DFT results

InPu(110) in P4/mmm, no. 123, d_slab = 11.0 Å | LDA | density of states N(E) averaged over approximately E_F ± 0.2 eV 3.330 states/eV per atom | spin polarization near the Fermi level 81.77 % | maximum atom-resolved spin moment 5.212 μ_B